Computed values

| compound | symmetry | case | method | result |
|---|---|---|---|---|
| Lu2RuSnO7 | Fd-3m | random substitutional alloy | HSE06 | calculated bandgap 2.19 eV |
| C12H10CdN2O8 | P2/c | S on the O site (S_O), Wyckoff position 4g (0.25, 0.05, 0.2), in equilibrium with the host's decomposition products | r2SCAN+rVV10 with HSE06 band edges | formation energy (EF = Eg/2) 0.10 eV |